DFT results

## orthorhombic intermetallic Mg2InSn (Cmmm)
DFT-PBE results
remark: doubtful: the k-mesh, or the interpolation on it, may be too coarse
density of states within about 0.4 eV of the Fermi level: 0.388 states/eV per atom

## Hf4CN (Cmmm), V substituting for Hf (next to 1 C and 2 N), 12.5% V
BLYP results
density of states within about 0.4 eV of the Fermi level: 0.507 states/eV per atom

## low-temperature orthorhombic La2CuO4, N-on-O substitution (N_O) (6-fold site), 12.5% N
DFT-r2SCAN results
density of states within about 0.4 eV of the Fermi level: 0.225 states/eV per atom

## L12 Pd3Au (Pm-3m), neutral Au vacancy, 32-atom cell
DFT-PBEsol results
remark: doubtful
density of states within about 0.4 eV of the Fermi level: 1.208 states/eV per atom

## tetragonal intermetallic Au2Mg (I4/mmm)
DFT-r2SCAN results
density of states within about 0.4 eV of the Fermi level: 0.291 states/eV per atom

## B2 CoFe (Pm-3m)
DFT-PBE results
remark: doubtful
density of states within about 0.4 eV of the Fermi level: 0.684 states/eV per atom
spin polarisation near the Fermi level: -58.21 %

## tetragonal hafnium niobium carbide (HfNbC2) (P4/mmm), Ti-on-Hf substitution (Ti_Hf), 1 in 8
r2SCAN+SOC results
density of states within about 0.4 eV of the Fermi level: 0.258 states/eV per atom

## monoclinic ruthenium palladium nickel silicide (Ru4PdNi3Si4) (Pm), neutral Si vacancy defect (Vac_Si) (next to 6 Ni, 1 Pd and 2 Ru), 24-atom cell
DFT-r2SCAN results
density of states within about 0.4 eV of the Fermi level: 0.810 states/eV per atom